Calculated properties

- clean (0001) facet of Ru, bis(ethylcyclopentadienyl)ruthenium adsorbed on a full inhibitor layer of chlorotrimethylsilane (bound by SiMe3Cl → SiC3H8Cl* + ½ H2; 1.9 per nm²), less one molecule per cell,, 1.57 nm² cell: rev-vdW-DF2//r2SCAN+rVV10 (remark: not checked against measurements; includes a rearrangement of the surface; the inhibitors move aside, over an unknown barrier; the reference layer relaxed to a lower form) E$_{ads}$ of the molecule (negative = bound) -1.40 eV
- rebonded SB step model of otherwise clean Si(001)-(2 × 1), reaction CH3* + H* → CH4(g) (recombinative desorption) at the two atoms of the upper terrace's last dimer (Si-CH3 and Ge-H), 4.73 nm² cell: r2SCAN+rVV10 (remark: not checked against measurements; a structure isn't fully relaxed; the steps were kept buckled, though a level form with spins is lower in some methods) ΔE$_r$ to the adsorbed product state, prior to desorption 1.36 eV
- low-density a-InGaZnO$_4$ model with ρ = 5.53 g·cm⁻³, Zn atom (bonded to 4 O; 3.67 Å from the defect) at an O vacancy (charge 0; the missing O was bonded to 1 In and 2 Ga; nearest metals Ga at 1.6 Å, In at 1.7 Å, Ga at 2.5 Å, Zn at 3.0 Å and Ga at 3.5 Å): HSE06 on r2SCAN geometries (remark: such values missed their lab check; a learned potential made the glass) nuclear quadrupole coupling constant C_Q of ⁶⁷Zn -15.5 MHz
- Si$_2$H$_6$/C54-TiSi$_2$(111) (Si termination, CH$_3$CH(CH$_3$)O precoverage 4.4 nm⁻²), 1.36 nm² cell: r2SCAN+rVV10//rev-vdW-DF2 (remark: the same calculation in rev-vdW-DF2 missed its lab check on clean surfaces; the surface itself rearranges; the layer rearranges into a lower form than its reference; an adsorbed state may be short-lived; the search may have missed a lower arrangement of the layer; it binds differently on the clean surface) change in adsorbate binding energy from the clean surface (positive = weakened, negative = strengthened) 0.37 eV
- clean p(2×2)-reconstructed Si(100) surface with asymmetric dimers, band of the rock of CH2 bonded to C and N (mixed with the rock of CH3 bonded to C; 4 modes per cell) at the reacting site after the step Hf(NEtMe)4 → Hf(NEtMe)3* + NEtMe*, 1.2 nm² cell: rev-vdW-DF2 (remark: not checked against measurements; the product may have lower forms) IR intensity per cell from the dynamic dipole normal to the surface 1.7 km/mol
- clean (111) facet of Cu, reaction HfI4 → HfI3* + I* at a full inhibitor layer of acetylacetone (enol) (bound by Hacac → C5H7O2* + ½ H2; 2.7 per nm²), 1.48 nm² cell: r2SCAN+rVV10 (remark: not checked against measurements; from a constrained structure, not a true saddle; the inhibitors move aside, over an unknown barrier; the top may be a constrained point on the way into the layer) transition-state energy referenced to the reactants at infinite separation -0.34 eV, change in transition-state energy due to the inhibitor (inhibited − uninhibited, most favorable site on each) 2.29 eV
- an isolated pair of neutral Cd and Hf atoms, lowest electronic state found, relative to the separate atoms: scalar-relativistic MP2 (remark: not checked against measurements) interatomic potential at 0.45 Å 5355.0 eV, interatomic potential at 0.9 Å 404.2 eV, interatomic potential at 1 Å 250.0 eV
- cluster of 2 ruthenium atoms on the (101) face of α-cristobalite SiO$_2$ bearing 4.9 silicon-hydrogen bonds per square nanometer, lowest form found, including any reaction with the surface: rev-vdW-DF2 (remark: the same calculation in r2SCAN+rVV10 missed its lab check; it reacts with the surface, and a lower structure may well be missing) E$_b$/n relative to isolated adatoms (positive = attractive) 1.52 eV, energy per atom relative to the bulk metal 3.36 eV, E$_b$ = (E$_{slab}$ + n E$_{atom}$ − E$_{cluster}$/slab)/n 3.80 eV
- NH$_3$-facilitated water attack on cluster-modeled SiO$_2$ (Si(OH)$_2$F-OSi(OH)$_3$) with Si-O bond rupture in an aqueous medium, 3 further explicit waters, etchant at 1 mol/L, associative path: PBE0-D3(BJ)/SMD//B3LYP-D4 (remark: this method missed its lab check) Gibbs free energy of the product complex relative to the separated reactants at 25 °C 7.6 kJ mol⁻¹
- NiAs-type CuSn, r2SCAN structure: HSE06 + Boltzmann transport with a constant mean free path (remark: the same calculation in r2SCAN missed its lab check) ordinary low-field Hall coefficient R$_H$ for B ∥ a at 295 K (negative for electrons) -0.415 ×10⁻¹⁰ m³/C, weak-field ordinary Hall constant at 295 K for a c-axis field (positive if hole-like) -0.921 ×10⁻¹⁰ m³/C, ordinary R$_H$ at 295 K (low-field limit, directional average, negative if electron-like) -0.584 ×10⁻¹⁰ m³/C
- one N atom replacing one O atom in a-In$_2$O$_3$, at an O site originally bonded to In at 2.09 Å, In at 2.14 Å, In at 2.17 Å: HISS (remark: a learned potential made the glass; not checked against measurements, and a related check on crystals missed; a single hole may be bound too weakly; one site in one model) effective U of the defect 0.28 eV
- F occupying a single Si vacancy 3.1 Å below the δ-Ni$_2$Si(100) surface with Ni termination, axes b < a < c: RPBE on rescaled rev-vdW-DF2 geometries (remark: the same calculation in rev-vdW-DF2 missed its lab check on pure metals; the clean slab may be magnetic) substitution energy ΔE$_{sub}$ (F source: HF gas minus 0.5 H$_2$, Si sink: solid Si) 4.29 eV
- NbSi2 (P6222), Nb on Si's site: DFT (r2SCAN) relaxation volume in a 243-site supercell 8.6 Å3, shortest defect–Si distance 2.66 Å, Nb defect-atom offset from the site center, Δr 0.12 Å, Q$_{Bader}$(Nb), defect atom 0.70 e
- Sc$_2$RuIn (P4/mmm), r2SCAN structure: DFT (PBEsol) mean Fermi velocity v$_F$ 6.34 ×10⁵ m/s
- HCl adsorbed on Si-terminated CoSi2(111) precovered with 2.0 Co(Cp) per nm², 1.49 nm² cell: r2SCAN+rVV10//rev-vdW-DF2 (remark: the same calculation in rev-vdW-DF2 missed its lab check on clean surfaces) surface binding energy of the adsorbate, E$_b$ (negative if bound) -0.65 eV
- amorphous WO$_3$, OH coverage 4.1 nm⁻² (native WOx model), reaction HfCp2Me2 → Hf(C5H5)2Me* + Me* (HfCp2Me2 = bis(cyclopentadienyl)dimethylhafnium), 1.46 nm² cell: r2SCAN+rVV10 (remark: this method missed its lab check on barriers; one patch of a glass that a learned potential made) energy barrier with respect to the adsorbed state 0.57 eV, transition-state energy referenced to the reactants at infinite separation -0.38 eV
- electron-impact cracking of GeF$_3$(NH$_2$) gas to GeF$_3$⁺ + NH$_2$ + 2e⁻: PBE0-D3(BJ)//ωB97X-D3(BJ) (remark: not checked against measurements) 0 K thermochemical limit for the reaction 13.88 eV
- NiSi (Pnma), vacancy-assisted zinc migration, on Si's site, paired with a vacancy of Si, axes b < a < c: optB86b-vdW on r2SCAN geometries (remark: the same calculation in r2SCAN missed its lab check) E$_a$ for diffusion at constant c$_v$ 1.45 eV
- an isolated pair of neutral V atoms, lowest electronic state found, relative to the separate atoms: scalar-relativistic ωB97M-V (remark: not checked against measurements) interatomic potential at 0.2 Å 9955.3 eV, interatomic potential at 0.25 Å 6181.7 eV, interatomic potential at 0.3 Å 3978.3 eV, interatomic potential at 0.35 Å 2658.7 eV, interatomic potential at 0.4 Å 1851.9 eV, interatomic potential at 0.45 Å 1341.6 eV
- amorphous mixed oxide of indium, gallium and zinc in the atomic proportions 4:2:3, In atom (bonded to 5 O; to 6 O without the defect; 2.44 Å from the defect) at an O vacancy (charge 0; the missing O was bonded to 4 In; nearest metals In at 2.2 Å, In at 2.2 Å, In at 2.4 Å, In at 2.4 Å and In at 3.1 Å): LAK on r2SCAN geometries (remark: such values missed their lab check, which had only other elements; a learned potential made the glass) C_Q(¹¹⁵In) 371 MHz
- Sb adatom on free-standing 1H-MoSe$_2$ monolayer with a MoSe_3 vacancy cut from the upper face, one Mo removed with three of its Se neighbours, at the transition state for passing through: r2SCAN+rVV10 deformation energy of the sheet 1.74 eV
- wurtzite GaN, phosphorus at an interstitial site: DD-RSH-CAM (remark: a lower state may be missing; the guest may have taken a host atom's site; this method missed its lab check) most positive stable charge state 5 e
- amorphous mixed oxide of indium, gallium and zinc in the atomic proportions 1:1:2, O atom (neighbours Ga at 1.81 Å (which has 3 O), Zn at 1.95 Å (4 O), In at 2.03 Å (5 O); 2.79 Å from the defect) at an O vacancy (charge +1; the missing O was bonded to 2 Ga and 1 Zn; nearest metals Ga at 1.9 Å, Zn at 2.6 Å, Ga at 2.9 Å, Zn at 3.1 Å and Zn at 3.2 Å): HSE06 on r2SCAN geometries (remark: not checked against measurements; a learned potential made the glass; this form is never the stable one in HSE06) ¹⁷O isotropic hyperfine coupling constant -50.0 MHz, ¹⁷O hyperfine coupling A$_{xx}$ (smallest-magnitude principal value) -39.3 MHz, intermediate-magnitude principal value of the ¹⁷O hyperfine tensor -39.8 MHz, ¹⁷O hyperfine tensor eigenvalue of greatest magnitude -70.9 MHz
- rock salt Al0.67Sc0.33N with Be on 12.5% of the cation sites and compensating vacancies on 4.17% of the N sites, stress-free, one quasi-random Al26Sc16Be6N46 cell: DFT (r2SCAN) (remark: not checked against measurements) lattice parameter a 4.235 Å
- GeH$_2$(GeH$_3$)-GeH$_3$/H2O etch reaction (germanium cluster model, Ge-Ge bond breaking, NH$_3$-assisted, aqueous), 3 further explicit waters, etchant at 1 mol/L, direct path with no adduct: ωB97M-V/C-PCM//B3LYP-D4 (remark: this method missed its lab check; no saddle was found, so a constrained structure stands in for it) Gibbs energy change ΔG at 25 °C on going from the separate reactants to the first transition state (in which Ge–O forms, Ge–Ge breaks and H is transferred) 138.9 kJ mol⁻¹
- H_i defect in amorphous In-Ga-Zn oxide, cation ratio In:Ga:Zn = 1:1:4, mean over sites: HSE06 (relaxed in HSE06) (remark: a learned potential made the glass; not checked against measurements; the RPA puts such levels lower in energy) charge transition level ε(+1/-1) below the CBM with the -1 state restricted to the hydride -0.78 eV
- gas-phase dissociation GaCl(OiPr) → GaCl + OiPr: B2GP-PLYP-D3(BJ)//ωB97X-D3(BJ) (remark: not checked against measurements) dissociation energy at 0 K 1.65 eV
- gaseous Ru(allyl)(CO)3, name: (allyl)tricarbonylruthenium: binary-encounter-Bethe (BEB) theory on Hartree-Fock orbitals with an ωB97M-V threshold (remark: not checked against measurements; Hartree-Fock's electronic state may differ from DFT's) total ionisation cross section σ$_{ion}$ for 50 eV electrons 17.5 Å², total ionisation cross section σ$_{ion}$ for 70 eV electrons 19.2 Å², total ionisation cross section σ$_{ion}$ for 100 eV electrons 19.4 Å², total ionisation cross section σ$_{ion}$ for 200 eV electrons 16.2 Å², total ionisation cross section σ$_{ion}$ for 500 eV electrons 9.89 Å², total ionisation cross section σ$_{ion}$ for 1000 eV electrons 6.10 Å²
- CH$_3$Cl* on Al-terminated θ-CuAl$_2$(001): rev-vdW-DF2 (remark: this method missed its lab check on binding energies) free energy of adsorption with harmonic vibrational contributions at 200 °C and 10 Pa 0.70 eV, free energy of adsorption with harmonic vibrational contributions at 300 °C and 10 Pa 0.90 eV, free energy of adsorption with harmonic vibrational contributions at 400 °C and 10 Pa 1.09 eV
- RuAl(110)/wz-AlN(0001)/RuAl(110) stack in short circuit, 8 cation planes thick, CsCl-type RuAl strained to fit the film, abrupt single-domain model, at the interface that the polarization points toward: r2SCAN+rVV10 (remark: not checked against measurements; the electrode is strained by up to 6.2%; an electrode reconstructed) N$_{contacts}$/A for Al(film)–Ru(electrode) 14.4 per nm², length of the shortest contact between aluminum in the film and ruthenium in the electrode 2.52 Å, average Al(film)–Ru(electrode) contact distance 2.79 Å, Al(film)–Al(electrode) contacts per unit interface area 6.0 per nm², minimum Al–Al contact distance across the film/electrode interface 2.73 Å, ⟨d⟩ of Al(film)–Al(electrode) contacts 2.78 Å
- reaction Ni(tmeda)* + O* → Ni(CH3N(CH3)CH2CHN(CH3)CH3)* + OH* on Ni(111), tmeda: tetramethylethylenediamine: rev-vdW-DF2 d(C–H) at the transition state for the bond being cleaved 1.60 Å, H–O distance in the transition state, forming bond 1.16 Å, magnitude of the imaginary vibrational wavenumber at the saddle point, slab kept rigid 1119 cm^-1, net Bader charge of the adsorbate at the transition state -0.27 e, zero-point energy correction to the forward activation energy -0.20 eV
- gaseous Mo(NtBu)(OH)2, name: (tert-butylimido)dihydroxomolybdenum: ωB97M-V//ωB97X-D3(BJ) (remark: not checked against measurements; a ground state's spin is unsure) vertical IP 6.93 eV, adiabatic ionization potential 6.80 eV, EA_v 0.23 eV, EA_ad 0.92 eV